{"formula": "Au3CuIn2", "sg": "No. 99", "case": "gallium dopant on an indium site (Ga_In) (next to 6 Au and 4 Cu), substituted fraction x = 1/8", "xc": "r2SCAN", "substitution energy [eV]": 0.09}
{"formula": "Ti2Sn", "sg": "No. 194", "case": "bismuth dopant on a tin site (Bi_Sn), substituted fraction x = 1/12", "xc": "rMS-RPBEl", "remark": "doubtful: it includes the strain energy of another functional's geometry", "substitution energy [eV]": 0.90}
{"formula": "Zr3ZnN", "sg": "Cmcm", "case": "(110) surface, 6.4 Å film", "xc": "r2SCAN", "surface energy [J/m2]": 2.11}
{"formula": "MgCuP(110) slab", "sg": "No. 216", "case": "10.2 Å thick film", "xc": "optB88-vdW", "electron affinity [eV]": 3.48}
{"formula": "W8Mo(110) slab", "sg": "No. 139", "case": "13.4 Å thick film", "xc": "HSE06", "remark": "doubtful: it includes the strain energy of another functional's geometry", "surface energy [J/m2]": 3.78}
{"formula": "AlB2-type titanium diboride", "sg": "No. 191", "case": "indium dopant on a titanium site (In_Ti), substituted fraction x = 1/8", "xc": "r2SCAN", "substitution energy [eV]": 6.87}
{"formula": "Ti6TaMoCu4", "sg": "No. 139", "xc": "PET-OMat-S (machine-learned potential)", "volume [Å³/atom]": 15.3}
{"formula": "Hf2Mo4CN5", "sg": "No. 5", "xc": "PBEsol", "density of states within about 0.4 eV of the Fermi level [states/eV per atom]": 0.351}